Simulation summary

crystal & theory & remark & result \\
\hline
amorphous B60Al20Zn20 oxide & r²SCAN with HSE06's shift & a learned potential made the glass & calculated Tauc gap 5.54 eV; refractive index at 633 nm 1.597 \\
amorphous Ti63Nb30Ta7 oxide & r²SCAN with HSE06's shift & a learned potential made the glass & calculated Tauc gap 4.05 eV; refractive index at 633 nm 2.358 \\
glassy Si0.66Al0.22B0.12OxNy (N/(N+O) = 0.52) & r²SCAN with HSE06's shift & a learned potential made the glass & calculated Tauc gap 4.82 eV; refractive index at 633 nm 1.803 \\
glassy Al0.93Hf0.07OxNy (N/(N+O) = 0.16) & r²SCAN with HSE06's shift & a learned potential made the glass & calculated Tauc gap 5.08 eV; refractive index at 633 nm 1.796 \\
glassy Hf0.6Al0.16Zr0.16Si0.08O1.92 & r²SCAN with HSE06's shift & a learned potential made the glass & calculated Tauc gap 5.39 eV; refractive index at 633 nm 2.024 \\
glassy La0.39Sc0.34Hf0.27OxNy (N/(N+O) = 0.5) & r²SCAN with HSE06's shift & a learned potential made the glass & calculated Tauc gap 3.08 eV; refractive index at 633 nm 2.444 \\
glassy Si0.79Ba0.21OxNy (N/(N+O) = 0.64) & r²SCAN with HSE06's shift & a learned potential made the glass & calculated Tauc gap 4.37 eV; refractive index at 633 nm 1.871 \\
glassy Si0.95B0.05OxNy (N/(N+O) = 0.59) & r²SCAN with HSE06's shift & a learned potential made the glass & calculated Tauc gap 5.25 eV; refractive index at 633 nm 1.838 \\
amorphous Ge27As22Se51 & r²SCAN with HSE06's shift & a learned potential made the glass; this method failed a lab check: Tauc gap, between like materials & calculated Tauc gap 1.25 eV \\
glassy Al0.62Zn0.2Si0.18O1.49 & r²SCAN with HSE06's shift & a learned potential made the glass & calculated Tauc gap 4.83 eV; refractive index at 633 nm 1.677 \\
amorphous Ge27Te40Se33 & r²SCAN with HSE06's shift & a learned potential made the glass; this method failed a lab check: Tauc gap, between like materials & calculated Tauc gap 0.910 eV \\
glassy Zr0.88Ti0.12O2 & r²SCAN with HSE06's shift & a learned potential made the glass & calculated Tauc gap 4.46 eV; refractive index at 633 nm 2.218 \\
glassy Hf0.5Mg0.5O1.5 & r²SCAN with HSE06's shift & a learned potential made the glass & calculated Tauc gap 5.56 eV; refractive index at 633 nm 1.929 \\
amorphous Sn80Si12W8 oxide & r²SCAN with HSE06's shift & a learned potential made the glass & calculated Tauc gap 2.89 eV; refractive index at 633 nm 2.005 \\
glassy La0.61Y0.2Ti0.19O1.595 & r²SCAN with HSE06's shift & a learned potential made the glass & calculated Tauc gap 4.69 eV; refractive index at 633 nm 2.087 \\
amorphous Si59Ge28P13 oxide & r²SCAN with HSE06's shift & a learned potential made the glass & calculated Tauc gap 6.00 eV; refractive index at 633 nm 1.508 \\
amorphous In38Sn38Zn24 oxide & r²SCAN with HSE06's shift & a learned potential made the glass & calculated Tauc gap 2.11 eV; refractive index at 633 nm 2.108 \\
glassy Hf0.34Al0.33Zr0.33O1.835 & r²SCAN with HSE06's shift & a learned potential made the glass & calculated Tauc gap 5.48 eV; refractive index at 633 nm 2.015 \\
amorphous Al77Hf23 oxynitride with 5% N & r²SCAN with HSE06's shift & a learned potential made the glass & calculated Tauc gap 5.39 eV; refractive index at 633 nm 1.836 \\
amorphous Al44Hf34Zr12Si10 oxide & r²SCAN with HSE06's shift & a learned potential made the glass & calculated Tauc gap 5.67 eV; refractive index at 633 nm 1.879 \\
amorphous Si79Ge21 oxide & r²SCAN with HSE06's shift & a learned potential made the glass & calculated Tauc gap 5.97 eV; refractive index at 633 nm 1.503 \\
amorphous Al54Hf46 oxynitride with 5% N & r²SCAN with HSE06's shift & a learned potential made the glass & calculated Tauc gap 5.08 eV; refractive index at 633 nm 1.914 \\
glassy Sn0.57In0.2Si0.14Zn0.09O1.81 & r²SCAN with HSE06's shift & a learned potential made the glass & calculated Tauc gap 2.67 eV; refractive index at 633 nm 1.977 \\
amorphous Sb31As18Ge10S41 & r²SCAN with HSE06's shift & a learned potential made the glass; this method failed a lab check: Tauc gap, between like materials & calculated Tauc gap 0.983 eV \\